Task: estimate the DFT-PBE result for a (100)-oriented surface of hafnium germanate [Cmmm, No. 65] (thickness t = 13.1 Å).
Answer: average nearest-neighbor distance 1.924 Å, slab thickness between the outermost nuclei 12.72 Å and smallest interatomic separation 1.801 Å

Q: What does DFT-PBEsol give for the (11-20) surface of MoSiC2 [P63mc] (6.2 Å film)?
A: The surface energy per unit area is 2.06 J m⁻².

Task: estimate the SevenNet-0 (machine-learned potential) result for Cu substituting for Ru in RuNiAl4 [R-3m] (1 in 4).
Answer: ΔE_sub 0.06 eV

Q: What does PET-MAD-S 1.6 (machine-learned potential) give for HfZr4Nb2N7 [C2/m]?
A: The average volume per atom is 11.7 Å³/atom.

Q: What does SCAN give for a (11-20)-oriented surface of HgCdSeTe [R3m, No. 160] (thickness t = 4.6 Å)?
A: The IP is 5.57 eV.

Q: What does HSE06@PBE give for BaClBr [P4/nmm, No. 129]?
A: The theoretical largest energy gap near the Fermi level is 5.557 eV and the theoretical gap between the highest occupied and lowest unoccupied levels is 5.557 eV.

Task: estimate the rVV10 result for AuSb2GaTe5 [P3m1, No. 156].
Answer: a-axis length 4.333 Å and unit-cell edge length c 16.76 Å

Q: What does DFT (LDA) give for a (100)-oriented surface of NbWSi4 [C2/m, No. 12] (thickness t = 16.0 Å)?
A: The DOS near E_F (about ±0.2 eV) is 0.443 states/eV per atom.

Task: estimate the DFT-PBEsol result for a neutral Se-site vacancy (site 3 of 3) in Mg6S2Se3Te [P3m1, No. 156] (48-atom host supercell, chemical potentials taken from the elemental phases).
Answer: E_f 3.96 eV

Task: estimate the DFT-r2SCAN result for a (100)-oriented surface of C54-titanium disilicide (thickness t = 6.0 Å).
Answer: DOS near E_F (about ±0.2 eV) 0.625 states/eV per atom

Task: estimate the DFT-HSE06 result for a Pb atom occupying a Sc lattice site in ScZnInO4 [R3m, No. 160] (on 1 of 4 sublattice sites) (remark: doubtful: the moment doesn't fit the electron count, so bands are partly filled on this k-mesh).
Answer: theoretical largest energy gap near the Fermi level 1.254 eV, theoretical gap between the highest occupied and lowest unoccupied levels 0.000 eV, total magnetization of the cell 0.743 μ_B and maximum atom-resolved spin moment 0.152 μ_B

Q: What does DFT-PBEsol give for a neutral N-site vacancy (next to 3 Ge) in ordered Ge1.5Si1.5N4 [R3, No. 146] (28-atom simulation cell)?
A: The total magnetization of the cell is 0.927 μ_B and the maximum atom-resolved spin moment is 0.043 μ_B.